First-principles data

## AlCuSe4Zn2 [#82]
HSE06 hybrid DFT results
computed minimum direct energy gap: 2.20 eV
computed band gap including spin-orbit coupling: 2.11 eV

## As2Cu2Sr [#139], (103)-oriented surface
RPBE results
H adsorption energy (RPBE): 0.50 eV
O adsorption energy (RPBE): 0.29 eV
ΔE_H* − ΔE_O* (RPBE): 0.21 eV

## AgCu2SbSe4 [I-42m], (001) surface
r²SCAN+rVV10 results
surface energy: 0.43 J m-2

## Hg4CdSe4S [I-4m2]
r²SCAN+rVV10, from the elastic constants results
longitudinal elastic wave velocity of the polycrystalline aggregate: 3.09 km s⁻¹
vt (polycrystal): 1.31 km s⁻¹
θD from the elastic constants Cij: 142 K